Crystal & Symmetry & Theory & Elastic modulus C33 [GPa] & Elastic modulus C44 [GPa] & νH & Speed of sound (longitudinal, polycrystalline) [km s⁻¹] & Aggregate shear-wave velocity VS [km s⁻¹] & ΘD (elastic) [K] & experimental value \\
\hline
cadmium(II) telluride & R3m, #160 & PBEsol & 69.54 & 11.76 & 0.349 & 3.200 & 1.543 & 159.1 & CdTe (F-43m): Debye temperature 160 K (calorimetric, limit T to 0 K); CdTe (zincblende, F-43m): Poisson's ratio 0.41, longitudinal speed of sound 3.35 km/s, transverse speed of sound 1.7 km/s (300 K) \\